{"compound": "spinel MgAl2Se4", "method": "DFT-r2SCAN", "mh* (harmonic average over directions) [m0]": 0.643}
{"compound": "Li2ZrN2", "space_group": "P-3m1, #164", "system": "ε_biax = -0.8% in the (0001) plane", "method": "DFT-PBE", "mh* (harmonic average over directions) [m0]": 0.513}
{"compound": "antifluorite Li2Te", "space_group": "Fm-3m", "method": "PBE+D3", "remark": "doubtful", "mh* (harmonic average over directions) [m0]": 0.369}
{"compound": "HGaO2", "space_group": "Pnnm, #58", "system": "cell parameters taken from HAlO2", "method": "DFT-PBEsol", "remark": "doubtful", "mh* (harmonic average over directions) [m0]": 1.423}
{"compound": "GaB2N2P", "space_group": "I-4m2, #119", "method": "DFT-PBEsol", "mh* (harmonic average over directions) [m0]": 0.331, "polycrystalline shear modulus in the Voigt-Reuss-Hill approximation [GPa]": 163.9, "Hill-averaged Young's modulus [GPa]": 391.5, "elastic stiffness c11 [GPa]": 447.1, "elastic stiffness c12 [GPa]": 38.46}
{"compound": "Rb2SiF6", "space_group": "Fm-3m, #225", "system": "cell parameters taken from K2SiF6", "method": "DFT-PBEsol", "remark": "doubtful", "mh* (harmonic average over directions) [m0]": 6.519}
{"compound": "MgS2", "space_group": "Pa-3", "method": "LAK", "mh* (harmonic average over directions) [m0]": 1.050}
{"compound": "RbN3", "space_group": "R-3m", "method": "DFT-r2SCAN", "remark": "doubtful", "mh* (harmonic average over directions) [m0]": 2.369}